Simulation summary

Al$_{2}$SeSBr$_{2}$ in P$\bar{1}$ by SCAN+rVV10 → volume 27.0 Å³/atom